Simulation summary

Crystal & Space group & System & Theory & Result \\
\hline
NbO5Ta & Pmc21 & biaxially strained by +2.4% in the (010) plane, cell otherwise fixed & PBEsol & elastic strain energy 3.283 meV per atom; average in-plane normal stress (+ tensile, − compressive) 1.632 GPa \\
stannic oxide & I4/m & [001] axis strained uniaxially by +0.8% & vdW-DF-cx & elastic strain energy 0.675 meV per atom; uniaxial tensile stress (negative in compression) 1.703 GPa \\
Br2CsIPb & P4/mmm & [110] axis strained uniaxially by +0.8% & PET-MAD-S 1.6 (machine-learned potential) & elastic strain energy 0.157 meV per atom; uniaxial tensile stress (negative in compression) 0.146 GPa \\
Co2FeNi & P4/mmm & biaxially strained by +3.6% in the (001) plane, cell otherwise fixed & EAM (force field) & elastic strain energy 27.36 meV per atom; average in-plane normal stress (+ tensile, − compressive) 9.901 GPa \\
MgCd2ZnSe4 & I-4 & +1.2% biaxial strain in the (001) plane & PET-OMat-S (machine-learned potential) & elastic strain energy 1.261 meV per atom; average in-plane normal stress (+ tensile, − compressive) 0.605 GPa \\
PtS4Zr & P2/m & biaxially strained by +1.5% in the (100) plane, cell otherwise fixed & PET-OMAD-S+D3(BJ) (machine-learned potential) & elastic strain energy 4.323 meV per atom; average in-plane normal stress (+ tensile, − compressive) 2.373 GPa \\
GeNbS8SiY & I-4m2 & -3% (001) biaxial strain & LDA & elastic strain energy 20.11 meV per atom; average in-plane normal stress (+ tensile, − compressive) -5.331 GPa \\
AgNa3S2 & Ibam & +1% (001) biaxial strain & SevenNet-l3i5 (machine-learned potential) & elastic strain energy 0.665 meV per atom; average in-plane normal stress (+ tensile, − compressive) 0.448 GPa \\